Computed values

V_O–2H complex near the a-SiO2/a-InGaZnO4 interface in model 2, 1.2 Å into the a-InGaZnO4 from interface 1 by HISS (remark: one site in one model; the defect moves or rebonds away from this site; an unsure charge correction; a lower structure may be missing; the passivant doesn't stay bonded at the defect; not checked against measurements) => passivation reaction energy (negative if exothermic) exchanging atoms with H2 molecules (Fermi level at mid-gap of amorphous InGaZnO4) -3.00 eV
N dangling bond (backed by two Si) with added H near the interface of SiO2 on Si3N4 (model 2), 1.6 Å into the a-Si3N4 from interface 2 by HISS (remark: one site in one model; a lower structure may be missing; not checked against measurements) => passivation reaction energy (negative if exothermic) exchanging atoms with H2 molecules (Fermi level at mid-gap of amorphous Si3N4) -1.73 eV